Simulation summary

When the tetragonal RuFe2Ni(110) surface (space group P4/mmm) (8.4 Å slab) is calculated with GGA-PBE, the E_surf is 2.02 J m⁻².

When the hexagonal ordered Mg0.5Zn0.5Se(10-10) surface (space group P6_3mc) (10.8 Å slab) is calculated with AM05, the E_surf is 0.47 J m⁻².